Computed values

1. paraguanajuatite (Bi2Se3), Na_{i}, each chemical potential set to the energy per atom of the pure element: r2SCAN+rVV10 with HSE06 band edges (remark: a lower state may be missing; not checked against measurements) defect formation energy E^f for a mid-gap Fermi level -1.72 eV, stable charge state q at midgap E_F 1 e